DFT results

Formula  Space group  Functional  Result
(ClF₂)(BF₄)  No. 14  r²SCAN+rVV10  band gap pressure coefficient -10.8 meV/GPa; theoretical slope of Eg versus the natural logarithm of volume 0.17 eV; theoretical dE_g^dir/d ln V 0.02 eV; incompressibility K 15.9 GPa
Ra₂CeOsO₆  No. 225  r²SCAN  volume 16 A^3/atom
Ca₄Bi₂O₉  No. 165  r²SCAN  CBM effective mass 0.54 m₀
MgAuSb  No. 216  r²SCAN  elastic stiffness constant C11 103 GPa; elastic stiffness constant C12 67.6 GPa; elastic stiffness constant C44 39.0 GPa